Calculated properties

* gaseous CoCl2Br, name: bromodichlorocobalt: G0W0@ωB97X-D3(BJ)//ωB97X-D3(BJ) (remark: not checked against measurements) binding energy of occupied level 25, counted from the highest, with levels of like energy grouped 25.6 eV
* gaseous Ni(OH)(acac), name: (acetylacetonato)(hydroxo)nickel: G0W0@ωB97X-D3(BJ)//ωB97X-D3(BJ) (remark: not checked against measurements) binding energy of occupied level 25, counted from the highest, with levels of like energy grouped 14.6 eV, binding energy of occupied level 26, counted from the highest, with levels of like energy grouped 14.9 eV, binding energy of occupied level 27, counted from the highest, with levels of like energy grouped 15.2 eV, binding energy of occupied level 28, counted from the highest, with levels of like energy grouped 15.2 eV, binding energy of occupied level 29, counted from the highest, with levels of like energy grouped 15.6 eV, binding energy of occupied level 30, counted from the highest, with levels of like energy grouped 15.6 eV
* gaseous Ir(MeCp)(C2H4)2, name: bis(ethylene)(methylcyclopentadienyl)iridium: G0W0@ωB97X-D3(BJ)//ωB97X-D3(BJ) (remark: not checked against measurements) binding energy of occupied level 25, counted from the highest, with levels of like energy grouped 21.7 eV, binding energy of occupied level 26, counted from the highest, with levels of like energy grouped 23.0 eV, binding energy of occupied level 27, counted from the highest, with levels of like energy grouped 23.9 eV, binding energy of occupied level 28, counted from the highest, with levels of like energy grouped 27.3 eV
* gaseous TaCl4(NHtBu), name: (tert-butylamido)tetrachlorotantalum: G0W0@ωB97X-D3(BJ)//ωB97X-D3(BJ) (remark: not checked against measurements) binding energy of occupied level 25, counted from the highest, with levels of like energy grouped 25.1 eV, binding energy of occupied level 26, counted from the highest, with levels of like energy grouped 28.2 eV
* gaseous FeCpMe(CO), name: carbonyl(cyclopentadienyl)(methyl)iron: G0W0@ωB97X-D3(BJ)//ωB97X-D3(BJ) (remark: not checked against measurements) binding energy of occupied level 25, counted from the highest, with levels of like energy grouped 19.0 eV, binding energy of occupied level 26, counted from the highest, with levels of like energy grouped 21.0 eV, binding energy of occupied level 27, counted from the highest, with levels of like energy grouped 22.7 eV, binding energy of occupied level 28, counted from the highest, with levels of like energy grouped 27.2 eV, binding energy of occupied level 29, counted from the highest, with levels of like energy grouped 34.8 eV
* gaseous TaCl4(OCH2CF3), name: tetrachloro(2,2,2-trifluoroethoxo)tantalum: G0W0@ωB97X-D3(BJ)//ωB97X-D3(BJ) (remark: not checked against measurements) binding energy of occupied level 25, counted from the highest, with levels of like energy grouped 32.2 eV, binding energy of occupied level 26, counted from the highest, with levels of like energy grouped 38.5 eV, binding energy of occupied level 27, counted from the highest, with levels of like energy grouped 41.3 eV
* gaseous MnCp(CO)2(PF3), name: dicarbonyl(cyclopentadienyl)(trifluorophosphine)manganese: G0W0@ωB97X-D3(BJ)//ωB97X-D3(BJ) (remark: not checked against measurements) binding energy of occupied level 25, counted from the highest, with levels of like energy grouped 34.1 eV, binding energy of occupied level 26, counted from the highest, with levels of like energy grouped 38.0 eV, binding energy of occupied level 27, counted from the highest, with levels of like energy grouped 39.4 eV